First-principles data

Compound & Symmetry & Functional & Remark & Result \\
\hline
GeHf2O8Si & Pmmm & LDA & doubtful: it includes the strain energy of another functional's geometry & energy of formation -3.1 eV/atom \\
MoSeTe & P-6m2 & r2SCAN+D3(BJ) & - & lattice constant a 3.413 Å; lattice constant c 13.57 Å; density 7.339 g/cm³; mean distance to the nearest neighbour 2.624 Å; shortest distance from Te to its first shell of neighbours 2.697 Å; longest distance from Te to its first shell of neighbours 2.697 Å \\